{"compound": "clean Co(0001)", "system": "reaction Ru(EtCp)2 → Ru(EtCp)* + EtCp* (Ru(EtCp)2 = bis(ethylcyclopentadienyl)ruthenium) at a full inhibitor layer of aniline (bound by aniline → C6H6N* + ½ H2; 2.0 per nm²), surface cell area 1.47 nm²", "method": "r²SCAN+rVV10", "remark": "not checked against measurements; from a constrained structure, not a true saddle; the inhibitors move aside, over an unknown barrier", "transition-state energy relative to the separated reactants [eV]": 1.05, "activation energy E_a referenced to the adsorbed state [eV]": 1.92, "inhibitor-induced shift in transition-state energy (inhibited minus uninhibited surface, each at its best site) [eV]": 1.67}
{"compound": "amorphous HfO2 with 6.7 OH/nm²", "system": "reaction [C2H5O]* + HfCp(NMe2)3 → NMe2* + [C2H5O]Hf(C5H5)(NMe2)2 (HfCp(NMe2)3 = (cyclopentadienyl)tris(dimethylamido)hafnium) at a full inhibitor layer of ethanol (bound by EtOH + OH* → C2H5O* + H2O; 5.9 per nm²), surface cell area 1.19 nm²", "method": "optB88-vdW//r²SCAN+rVV10", "remark": "not checked against measurements; a higher saddle may lie on the way; from a constrained structure, not a true saddle; one patch of a glass that a learned potential made; the constraint may raise the top", "transition-state energy relative to the separated reactants [eV]": 2.17, "activation energy E_a referenced to the adsorbed state [eV]": 3.23}
{"compound": "carbon-bridged OSG (SiCOH) with bridging CH2:O = 1:3 (model Si32C16O48H32)", "system": "reaction Si-C + HF → Si-F + H-C of one molecule with one Si-C bond, mean value for 3 representative bonds", "method": "rev-vdW-DF2 on r²SCAN+rVV10 geometries", "remark": "barely checked against measurements; the glass is a bond-switching model; probably about 0.2 eV too low, to judge by coupled cluster on molecules", "transition state energy E_TS (referenced to the free gas and pristine glass) [eV]": 1.53, "activation energy relative to the molecule's lowest-energy state next to the bond [eV]": 2.00}
{"compound": "bare TiN(100)", "system": "reaction Ru(tmm)(CO)3 → Ru(tmm)(CO)2* + CO* (Ru(tmm)(CO)3 = tricarbonyl(trimethylenemethane)ruthenium) at a full inhibitor layer of methanethiol (bound by MeSH → CH3S* + ½ H2; 6.2 per nm²), 1.78 nm² cell", "method": "r²SCAN+rVV10", "remark": "not checked against measurements; from a constrained structure, not a true saddle", "transition-state energy relative to the separated reactants [eV]": 1.17, "activation energy E_a referenced to the adsorbed state [eV]": 1.64, "inhibitor-induced shift in transition-state energy (inhibited minus uninhibited surface, each at its best site) [eV]": 1.94}
{"compound": "amorphous Al2O3 with 7.2 OH/nm²", "system": "reaction O-H* + HfCl4 → O-HfCl3* + HCl at a full inhibitor layer of (dimethylamino)trimethylsilane (bound by SiMe3(NMe2) + H* → SiC3H9* + C2H7N; 2.7 per nm²), surface cell area 1.11 nm²", "method": "HSE06-D3(BJ)//r²SCAN+rVV10", "remark": "not checked against measurements; one patch of a glass that a learned potential made; the slab has a lower form", "transition-state energy relative to the separated reactants [eV]": -0.16, "activation energy E_a referenced to the adsorbed state [eV]": 0.77, "inhibitor-induced shift in transition-state energy (inhibited minus uninhibited surface, each at its best site) [eV]": 1.72, "adsorbed-product state energy with respect to the isolated reactants [eV]": -0.35, "ΔE, separated reactants → separated products [eV]": -0.32}
{"compound": "α-cristobalite SiO2(101) surface with 4.9 single silanols/nm²", "system": "etch step (*O)3TiF + HF(g) + H2O(g) → (*O)2TiF2···*OH + H2O(g) (HF adding across the Ti-O back bond, with H2O as the proton's relay; Ti in place of the reacting Si atom), cell area 1.63 nm²", "method": "HSE06-D3(BJ)//r²SCAN+rVV10 with a CCSD(T) cluster correction", "remark": "r2SCAN+rVV10 missed its lab check on barriers", "transition-state energy relative to the separated reactants [eV]": -1.11, "backward barrier from the surface-bound products [eV]": 0.17}
{"compound": "clean Ru(0001)", "system": "reaction HfCp(NMe2)3 → C11H22HfN3* + H* (by C-H scission; HfCp(NMe2)3 = (cyclopentadienyl)tris(dimethylamido)hafnium) at a full inhibitor layer of acetylacetone (enol) (bound by Hacac → C5H7O2* + ½ H2; 2.5 per nm²), surface cell area 1.57 nm²", "method": "optB88-vdW//r²SCAN+rVV10", "remark": "not checked against measurements; the inhibitors move aside, over an unknown barrier", "transition-state energy relative to the separated reactants [eV]": 0.18, "activation energy E_a referenced to the adsorbed state [eV]": 1.39, "inhibitor-induced shift in transition-state energy (inhibited minus uninhibited surface, each at its best site) [eV]": 2.35, "adsorbed-product state energy with respect to the isolated reactants [eV]": -0.11}
{"compound": "bare Mo(110)", "system": "reaction Hf(NMe2)4 → Hf(NMe2)3* + NMe2* (Hf(NMe2)4 = tetrakis(dimethylamido)hafnium) at a full inhibitor layer of trimethoxy(propyl)silane (bound by Si(nPr)(OMe)3 → SiC5H13O2* + CH2O* + ½ H2; 2.0 per nm²), 1.54 nm² cell", "method": "r²SCAN+rVV10", "remark": "not checked against measurements; an unconfirmed saddle; the inhibitors move aside, over an unknown barrier", "transition-state energy relative to the separated reactants [eV]": 0.64, "activation energy E_a referenced to the adsorbed state [eV]": 1.43, "inhibitor-induced shift in transition-state energy (inhibited minus uninhibited surface, each at its best site) [eV]": 3.84}